Formula, Symmetry, Functional, Result
BaYCu2Ga2, P-3m1, PET-MAD-S 1.6 (machine-learned potential), polycrystalline shear modulus in the Voigt-Reuss-Hill approximation 26.51 GPa; isotropic Young's modulus in the Voigt–Reuss–Hill (VRH) scheme 69.25 GPa; C11 116.5 GPa; C12 36.69 GPa; C13 41.11 GPa; C33 75.15 GPa
Ca5Ga4Pb, P4/mmm, HSE06, cell volume per atom 26 Å³ per atom